{"compound": "polar orthorhombic (Pca21) HfO2 with Ce on 37.5% of the cation sites", "system": "stress-free, one quasi-random Hf20Ce12O64 cell", "method": "r2SCAN", "remark": "not checked against measurements; the polar phase is strongly distorted", "VRH bulk modulus [GPa]": 193, "Hill average of the shear modulus, μH [GPa]": 83}
{"compound": "polar orthorhombic (Pca21) HfO2 with Gd on 12.5% of the cation sites and compensating vacancies on 3.12% of the O sites", "system": "stress-free, one quasi-random Hf28Gd4O62 cell", "method": "r²SCAN+rVV10", "remark": "not checked against measurements", "VRH bulk modulus [GPa]": 209, "Hill average of the shear modulus, μH [GPa]": 92}